Task: estimate the transition-state theory on optB88-vdW//r2SCAN+rVV10 (no better than guessing on published processes) result for the initial uptake of tetrakis(dimethylamido)hafnium after the inhibitor 3-hexyne (100 Pa; a layer with a one-molecule gap in each cell wherever it stays) on Co(0001) (clean) vs. a-HfO$_2$ (6.7 OH nm⁻²) (gas-phase precursor at a pressure of 10 Pa) (remark: r2SCAN+rVV10 missed its lab check on sticking probabilities; first steps on ideal surfaces, not a film's selectivity; one patch of a glass that a learned potential made; this approach missed its lab check on selectivity; uptake on Co(0001) is rough).
Answer: log10 of the relative uptake rate on Co(0001) versus HfO$_2$ at 150 °C -9.6, log10 of the relative uptake rate on Co(0001) versus HfO$_2$ at 250 °C -9.5 and log10 of the relative uptake rate on Co(0001) versus HfO$_2$ at 350 °C -9.5